Calculated properties

PBEsol gives MgYAu2 (space group Fm-3m) an electrons' mean free path at 300 K of 5.966 nm.
r2SCAN predicts that SrAl2Y (space group Fm-3m) has an electrons' mean free path at 300 K of 5.555 nm.